Computed values

Cu2Al3 (space group P-3m1), (10-10) surface, 3.6 Å thick
functional: PET-MAD-S 1.6 (machine-learned potential)
surface energy γ: 1.71 J/m2

quartz-type GeO2, (0001) surface, 7.6 Å thick
functional: PET-OMat-S (machine-learned potential)
surface energy γ: 0.84 J/m2

ScAu2In (space group Fm-3m), (110) surface, 7.1 Å thick
functional: DFT (r2SCAN)
surface energy γ: 1.02 J/m2

Zr3Cd (space group Pm-3m), (111) surface, 10.1 Å film
functional: DFT (PBEsol)
surface energy γ: 1.72 J/m2

trigonal Te (space group P3121), (10-11) surface, 8.4 Å film
functional: revPBE
remark: doubtful: it includes the strain energy of another functional's geometry
surface energy γ: 0.35 J/m2

Ni2SSe (space group P-6m2), (11-20) surface, 7.0 Å thick
functional: DFT (PBEsol)
surface energy γ: 0.50 J/m2

LaIrSi3 (space group I4mm), (100) surface, 6.4 Å thick
functional: DFT (PBE)
remark: doubtful: it includes the strain energy of another functional's geometry
surface energy γ: 1.23 J/m2

gamma-MoC (space group P-6m2), (11-20) surface, 5.8 Å film
functional: DFT (PBEsol)
surface energy γ: 3.74 J/m2

HfSnO4 (space group Cmmm), (010) surface, 10.2 Å thick
functional: PET-OMat-S (machine-learned potential)
surface energy γ: 1.24 J/m2

CoNiSi (space group F-43m), (110) surface, 9.5 Å thick
functional: DFT (PBE)
surface energy γ: 1.65 J/m2

Sr2CoH6 (space group Fm-3m), (111) surface, 12.9 Å film
functional: DFT (PBEsol)
remark: doubtful: it includes the strain energy of another functional's geometry
surface energy γ: 0.58 J/m2

Cd2PI (space group P3m1), (11-20) surface, 10.9 Å film
functional: PBEsol+D3
remark: doubtful: it includes the strain energy of another functional's geometry
surface energy γ: 0.39 J/m2

HfWO4 (space group P21), (001) surface, 10.3 Å thick
functional: LAK
remark: doubtful: it includes the strain energy of another functional's geometry
surface energy γ: 2.37 J/m2

MgO (space group Fm-3m), (110) surface, 17.9 Å film
functional: rigid-ion Morse (force field)
surface energy γ: 2.02 J/m2
experiment: MgO (Fm-3m): mean surface energy 1 J/m² (298 K, in vacuum or inert gas)

CaN2 (space group I4/mmm), (100) surface, 5.4 Å thick
functional: PBE+D3
surface energy γ: 0.84 J/m2

BaCeO2F2 (space group R3m), (11-20) surface, 4.1 Å film
functional: PBE+U
surface energy γ: 0.41 J/m2

YInN2 (space group P4/mmm), (110) surface, 9.5 Å film
functional: DFT (PBEsol)
surface energy γ: 0.92 J/m2

MoGe2 (space group Pnma), (001) surface, 4.3 Å film
functional: DFT (PBE)
remark: doubtful: it includes the strain energy of another functional's geometry
surface energy γ: 2.15 J/m2

Si2CGe (space group R3m), (11-20) surface, 7.1 Å thick
functional: PW91
remark: doubtful: it includes the strain energy of another functional's geometry
surface energy γ: 1.15 J/m2

Mg3Au (space group P63/mmc), (0001) surface, 12.8 Å thick
functional: PET-MAD-S 1.6 (machine-learned potential)
surface energy γ: 0.95 J/m2

NbRu2Al (space group P4/mmm), (110) surface, 11.0 Å thick
functional: MACE-MPA-0 (machine-learned potential)
surface energy γ: 2.13 J/m2

gamma-CuBr (space group F-43m), (110) surface, 6.1 Å thick
functional: DFT (LDA)
surface energy γ: 0.18 J/m2

Os (space group P63/mmc), (10-10) surface, 11.8 Å thick
functional: PET-OMat-S (machine-learned potential)
surface energy γ: 3.26 J/m2

InGa2As3 (space group P3m1), (11-20) surface, 8.3 Å thick
functional: vdW-DF-cx
remark: doubtful: it includes the strain energy of another functional's geometry
surface energy γ: 0.65 J/m2